DFT results

* Mg2AgCa3 (P4/mmm): MACE-MPA-0 (machine-learned potential) formation energy from the elements -0.2 eV per atom